- ordered In₀.₂₅Al₀.₇₅P (Pmm2, #25), lattice fixed to that of InAl₃As₄: SevenNet-l3i5 (machine-learned potential) lowest optical phonon frequency at Γ (imaginary shown as negative) 95.49 cm^-1
- InN₄Sc₂Y (C2/m, #12): r2SCAN meta-GGA calculated density 5.771 g/cc, average nearest-neighbour interatomic distance 2.285 Å, lattice parameter a 10.92 Å, b-axis length 3.297 Å, lattice parameter c 5.667 Å, lattice angle β of the conventional cell 99.59 deg
- H₄Na₄S₃Te (Cm, #8): r2SCAN+D3(BJ) ΔEf -0.62 eV atom⁻¹
- Mg2Hg3S4Te (R3m): HSE06 hybrid DFT electron effective mass 0.12 m₀
- P₃Y₂Zr (I4/mmm, #139), +0.5% (001) biaxial strain: r2SCAN meta-GGA DOS within ~0.2 eV of EF 0.255 states/eV per atom, E_strain 0.901 meV per atom, mean biaxial stress (tension positive) 1.343 GPa
- TiW₂ (P3̄m1, #164): HSE06 hybrid DFT DOS within ~0.2 eV of EF 0.773 states/eV per atom, mean Fermi speed 4.441 10⁵ m/s
- ordered Hf₀.₅Ti₁.₅Si (P3̄m1, #164): GGA-PBEsol ΔEf -0.66 eV atom⁻¹
- In₂SSe₂ (Imm2, #44): r2SCAN meta-GGA calculated density 4.805 g/cc, average nearest-neighbour interatomic distance 2.494 Å, lattice parameter a 4.107 Å, b-axis length 12.22 Å, lattice parameter c 5.780 Å, ⟨d⟩ from the In site to its 4 NNs 2.581 Å
- ordered GaP₀.₄As₀.₆ (C2, #5): DFT-LDA (remark: doubtful: it includes the strain energy of another functional's geometry) ΔEf -0.34 eV atom⁻¹
- Nb4V2Mo3 (P-3m1): r2SCAN meta-GGA mean atomic volume 16.1 Å³ per atom
- BrS (Aea2, #41): PET-OMat-S+D3(BJ) (machine-learned potential) (remark: doubtful: it relaxed to a cell whose proportions differ from the given one's by over 8%) lowest optical phonon frequency at Γ (imaginary shown as negative) 31.76 cm^-1
- Ni3In2Ge (P6/mmm), -0.8% biaxial strain in the (11-20) plane: HSE06 hybrid DFT mean atomic volume 15.9 Å³ per atom
- As₃BiGa₄ (Amm2, #38): PET-OMAD-S (machine-learned potential) mean atomic volume 24.8 Å³ per atom
- LiNa₂O₃ (Cm, #8): HISS calculated band-gap energy 4.64 eV
- YZn3Ru2 (Cmmm): r2SCAN meta-GGA (remark: without LO-TO splitting) ω_max(Γ) 280 cm^-1
- IrTa₂W₂ (I4/mmm, #139): GGA-PBEsol (remark: without LO-TO splitting) ω_max(Γ) 192 cm^-1
- Ag₂FrRbTe₂ (P3̄m1, #164): TPSS mh* (harmonic average over directions) 0.139 m₀
- CaCsP (P4/nmm, #129), at 2 GPa: r2SCAN meta-GGA (remark: without LO-TO splitting) ω_max(Γ) 266 cm^-1
- AlNb₂V₃ (R3̄m, #166), +1.2% (112̄0) biaxial strain: GGA-PBEsol calculated band-gap energy 0.00 eV
- Co4Rh (I4/m): DFT-LDA DOS within ~0.2 eV of EF 1.538 states/eV per atom, spin polarization ratio near the Fermi energy -37.49 %, maximum local spin moment 1.665 μB
- MgCd3Hg2Te6 (P3m1), +3.6% uniaxial strain along [1-100]: MACE-MPA-0 (machine-learned potential) E_strain 5.341 meV per atom, uniaxial stress σ (positive in tension) 1.357 GPa
- Ga₂Ni₃W (P4/mmm, #123): TPSS DOS within ~0.2 eV of EF 0.623 states/eV per atom
- NbSiTi (I4/mmm, #139), lattice fixed to that of ZrTiSi: HSE06 hybrid DFT DOS within ~0.2 eV of EF 0.496 states/eV per atom
- AgCu₂Hf₃ (Cmm2, #35): DFT-LDA DOS within ~0.4 eV of EF 0.523 states/eV per atom